Crystal & Case & Method & Remark & Result \\
\hline
clean Si(001)-(2×1) & reaction SiH3Cl(g) → SiH3* + Cl* (dissociative adsorption; the two halves go to facing atoms of two dimer rows) at whichever two nearby dimer atoms give the lowest path (bare Si and bare Si), 2.36 nm² cell & r2SCAN+rVV10 & - & ZPE correction to the adsorption energy of the unreacted adsorbed state 0.03 eV \\
bare NiSi(010), in the setting Pnma, whose b is the shortest axis & etch step HBr(g) → Br (on 2 Ni and 1 Si) + H (on 1 Si) (HBr breaking its H-Br bond), 1.13 nm² cell & r2SCAN+rVV10 & the surface is metastable, as it has a lower form & ZPE correction to the adsorption energy before reaction 0 eV; ZPE(product) − ZPE(separated reactants) 0.06 eV \\
4H-SiC(000$\bar{1}$) with bilayer-height steps and H termination away from the reaction site & reaction NH3(g) → NH2* + H* (dissociative adsorption; NH2 goes to the Si atom and H to the C atom) at an atom of a step's edge and the lower terrace's nearest (bare Si and bare C), 2.62 nm² cell & r2SCAN+rVV10 & - & ZPE correction to the adsorption energy of the unreacted adsorbed state 0.02 eV; ZPE contribution to the overall reaction energy, from the separated reactants to the product 0.10 eV \\
α-cristobalite SiO2(101) with 4.9 single silanols per nm² & etch step (*NH)(*O)2SiF + H(g) → (*O)2SiHF + *NH• (H• breaking the Si-N back bond, from the Si side; NH in place of one of the site's O neighbours), 1.63 nm² cell & r2SCAN+rVV10 & - & ZPE correction to the adsorption energy before reaction 0.02 eV \\
Mo(110), with half a layer of O in threefold hollows (2×1) & etch step HBr(g) → Br (on 3 Mo) + H (on 1 O) (HBr splitting its H-Br bond, starting over Mo and O), 1.12 nm² cell & r2SCAN+rVV10 & - & ZPE correction to the adsorption energy before reaction 0.03 eV; ZPE(product) − ZPE(separated reactants) 0.15 eV \\
hydroxylated monoclinic-phase HfO$_2$ ($\bar{1}$11), OH site density 2.3 per nm² terminal plus 2.3 per nm² bridging & reaction O-HfBr3* + H2O → O-HfBr2(OH)* + HBr (co-reactant's ligand exchange; following O-H* + HfBr4 → O-HfBr3* + HBr; the grafted Hf is bonded to two O and one OH of the surface), 1.31 nm² cell & r2SCAN+rVV10 & - & ZPE correction to the adsorption energy of the unreacted adsorbed state 0.11 eV \\
rutile TiO$_2$(110) after chlorination to a terminal Cl density of 2.6/nm² and a bridging Cl density of 2.6/nm² & etch step *TiCl2 + HCl(g) → *TiCl2-Cl + H (on 1 O) (HCl splitting its H-Cl bond), at a site where one Ti atom starts bonded to O at 1.83, O at 1.84, O at 1.96, O at 2.01, Cl at 2.47, Cl at 2.50 Å, 1.15 nm² cell & r2SCAN+rVV10 & includes the strain of a crowded layer; sensitive to the slab's thickness & ZPE correction to the adsorption energy before reaction 0.04 eV \\
clean Ge(001)-(2×1) & reaction GeCl2(g) → GeCl2* (addition to dangling bonds; the Ge atom bridges the two sites) at the two atoms of one dimer (bare Ge and bare Ge), 2.56 nm² cell & r2SCAN+rVV10 & one of the step's bonds has already formed & ZPE correction to the adsorption energy of the unreacted adsorbed state 0.02 eV \\
H-terminated Si$_{0.75}$Ge$_{0.25}$(001)-(2×1) apart from the reaction site, pseudomorphically strained to Si (−1.0%) & reaction B2H6(g) → BH3* + BH3(g) (dissociative adsorption) at the two atoms of one dimer (bare Ge and bare Ge), 2.36 nm² cell & r2SCAN+rVV10 & one random arrangement of the alloy & ZPE correction to the adsorption energy of the unreacted adsorbed state 0.03 eV; ZPE contribution to the overall reaction energy, with reactants and products both at infinite separation -0.20 eV \\
AlN(10-10), with one NH2 on each top Al and one H on each top N & reaction N-H* + HfCl4 → N-HfCl3* + HCl (first ligand exchange), 0.93 nm² cell & r2SCAN+rVV10 & - & ZPE correction to the adsorption energy of the unreacted adsorbed state 0.06 eV \\
amorphous Al$_2$O$_3$ (7.2 OH/nm²) & etch step HF(g) → F (on 1 Al) + H (on 1 O) (HF splitting its H-F bond, starting over Al and O), 1.11 nm² cell & r2SCAN+rVV10 & one patch of a glass that a learned potential made; the surface is metastable, as it has a lower form & ZPE correction to the adsorption energy before reaction 0.07 eV; ZPE(product) − ZPE(separated reactants) 0.10 eV \\
Si0.5Ge0.5(100)-(2×1), with one H on each dimer atom & etch step (*Ge)2(*SiH)GeH + CF3(g) → (*Ge)2(*SiH)Ge• + CHF3(g) (CF3• taking H), 1.22 nm² cell & r2SCAN+rVV10 & one random arrangement of the alloy & ZPE correction to the adsorption energy before reaction 0.02 eV; ZPE(separated products) − ZPE(separated reactants) 0.15 eV \\
amorphous InGaZnO$_4$ with a surface OH concentration of 6.9 per nm² & reaction O-ZrCl3* + H2O → O-ZrCl2(OH)* + HCl (co-reactant's ligand exchange; following O-H* + ZrCl4 → O-ZrCl3* + HCl; the grafted Zr is bonded to one O and one OH of the surface), 1.16 nm² cell & r2SCAN+rVV10 & one patch of a glass that a learned potential made; the reference surface relaxed to a lower form & ZPE correction to the adsorption energy of the unreacted adsorbed state 0.09 eV \\
hydroxylated cubic bixbyite Y$_2$O$_3$(111) with 3.1 bridging OH groups per nm² & reaction O-H* + HfCl4 → O-HfCl3* + HCl (first ligand exchange), 1.94 nm² cell & r2SCAN+rVV10 & - & ZPE correction to the adsorption energy of the unreacted adsorbed state 0.05 eV \\
fluorinated β-Ga$_2$O$_3$(010) with 11.6 F/nm² & ligand transfer F* + HCOOH → HCOO* + HF, which hands HCOO to a top Ga atom (originally bonded to 3 F and 2 O), 1.37 nm² cell & r2SCAN+rVV10 & the surface is metastable, as it has a lower form & ZPE correction to the adsorption energy before reaction 0.08 eV \\
β-Si$_3$N$_4$(0001) with 6.0 × 10¹⁴ OH/cm² and 6.0 × 10¹⁴ NH/cm² & etch step (*N)2(*NH)SiF + HF(g) → (*N)(*NH)SiF2 + *NH (HF breaking the Si-N back bond (to *N)), 1.50 nm² cell & r2SCAN+rVV10 & the surface is metastable, as it has a lower form & zero-point energy correction to the adsorption energy prior to reaction 0.08 eV; ZPE(product) − ZPE(separated reactants) 0.11 eV \\